First-principles data

zinc-blende GaP (F-43m), Mg on Ga's site next to O on P's site, charge -1, spin 1/2, about Cs symmetry, nucleus: P with 4 Ga at 2.36 to 2.38 Å, 2.38 Å from the atom with the most spin / DD-PBE0 on HSE06 geometries (remark: the isotropic part lacks core polarization) / ³¹P Fermi contact hyperfine constant: 52.3 MHz / b(³¹P) (A∥ = a + 2b): 11.4 MHz
GaN, substitutional Mg impurity at the Ga site paired with a substitutional P impurity at the N site (MgGa–PN), charge 0, spin 1/2, about C3v symmetry, nucleus: P with 3 Ga at 2.23 Å and 1 Mg at 2.49 Å, part of the defect and with the most spin / r2SCAN on HSE06 geometries (remark: the isotropic part lacks core polarization) / ³¹P Fermi contact hyperfine constant: 206 MHz / b(³¹P) (A∥ = a + 2b): 192 MHz
InP, In vacancy paired with the H interstitial (V(In)–H(i)), charge -1, spin 1/2, about Cs symmetry, nucleus: P with 4 In at 2.56 to 2.57 Å, 4.06 Å from the atom with the most spin, mean of 2 alike / DD-PBE0 on HSE06 geometries (remark: the isotropic part lacks core polarization) / ³¹P Fermi contact hyperfine constant: 28.1 MHz / b(³¹P) (A∥ = a + 2b): 17.2 MHz
Si2N2O (Cmc21), Al on Si's site next to P on Si's site, charge -1, spin 1/2, about C1 symmetry, nucleus: P with 1 O at 1.61 Å and 3 N at 1.71 to 1.89 Å, part of the defect and with the most spin / DD-PBE0 on HSE06 geometries (remark: this charge is never the stable one; the isotropic part lacks core polarization) / ³¹P Fermi contact hyperfine constant: 2853 MHz / b(³¹P) (A∥ = a + 2b): 122 MHz
HfSiO4 (I41/amd, no. 141), substitutional F impurity at the O site paired with a substitutional P impurity at the Si site (FO–PSi), charge +1, spin 1/2, about Cs symmetry, nucleus: P with 3 O at 1.54 Å, part of the defect and with the most spin / PBEsol on HSE06 geometries (remark: this charge is never the stable one; the isotropic part lacks core polarization; in a test radical the isotropic part was over 25% off the all-electron value) / ³¹P Fermi contact hyperfine constant: 2330 MHz / b(³¹P) (A∥ = a + 2b): 152 MHz
Ge, Bi substitutional paired with a P substitutional (BiGe–PGe), at the measured lattice, charge +1, spin 1/2, about Cs symmetry, nucleus: P with 3 Ge at 2.37 to 2.38 Å and 1 Bi at 2.76 Å, part of the defect and with the most spin / DD-PBE0 on HSE06 geometries (remark: this charge is never the stable one; the isotropic part lacks core polarization) / ³¹P Fermi contact hyperfine constant: 393 MHz / b(³¹P) (A∥ = a + 2b): 61.1 MHz